{"formula": "Si2SO3", "sg": "C2", "case": "C2 configuration, 38% heteroatomic pairs", "xc": "SCAN", "remark": "doubtful: it includes the strain energy of another functional's geometry", "energy relative to the C2 order with 54% unlike pairs [meV/atom]": -23.76}